DFT results

* ordered ZrS₁.₅Se₀.₅ (space group Pm): rev-vdW-DF2 mean electron mass 0.53 electron masses
* silicon tetrachloride (SiCl₄) (space group I4̄3m), external pressure of 1.5 GPa: r²SCAN+rVV10 mean electron mass 0.77 electron masses
* magnesium sulfide (MgS) (space group P3m1): r2SCAN mean electron mass 0.28 electron masses
* Sc₂Se₂Te (space group Immm), +1% (001) biaxial strain, out-of-plane dimension fixed: SCAN+rVV10 mean electron mass 0.58 electron masses